First-principles data

PdAg4Zn15 (space group P4/mmm, tetragonal) by r2SCAN → nearest neighbours (Pd–Zn) 2.68 Å, nearest neighbours (Zn–Zn) 2.68 Å, nearest neighbours (Ag–Zn) 2.74 Å
GaCr3S5 (space group P1) by r2SCAN → nearest neighbours (Cr–S) 2.33 Å, nearest neighbours (Ga–S) 2.57 Å
SrPtAgAl5 (space group Imm2, orthorhombic) by r2SCAN → nearest neighbours (Pt–Al) 2.41 Å, nearest neighbours (Ag–Al) 2.48 Å, nearest neighbours (Sr–Ag) 3.28 Å
Ce3Si2 (space group P4/mbm, tetragonal) by r2SCAN → nearest neighbours (Si–Si) 2.44 Å, nearest neighbours (Ce–Si) 3.14 Å
CaSc2SiN4 (space group Cmcm, orthorhombic) by r2SCAN → nearest neighbours (Si–N) 1.70 Å, nearest neighbours (Sc–N) 2.13 Å, nearest neighbours (Ca–N) 2.55 Å
Mn2ZnGa (space group P4/mmm, tetragonal) by r2SCAN → nearest neighbours (Mn–Ga) 2.69 Å, nearest neighbours (Mn–Zn) 2.69 Å
SrNiZn2Ga (space group Imm2) by r2SCAN → nearest neighbours (Ni–Ga) 2.43 Å, nearest neighbours (Zn–Zn) 2.46 Å, nearest neighbours (Sr–Ni) 3.30 Å
Sr8Au2N (space group C2/m, monoclinic) by r2SCAN+rVV10 → nearest neighbours (Sr–N) 2.56 Å, nearest neighbours (Au–Au) 3.03 Å, nearest neighbours (Sr–Au) 3.06 Å